Computed values

crystal & symmetry & case & theory & result \\
\hline
L12 trinickel aluminide & - & -1% uniaxial strain along [001] & EAM (force field) & strain energy 0.294 meV/atom; uniaxial stress σ (positive in tension) -0.761 GPa \\
Na2PtSe2 & Cmc21 & +2.4% uniaxial strain along [010] & LDA & theoretical min. direct gap 1.275 eV \\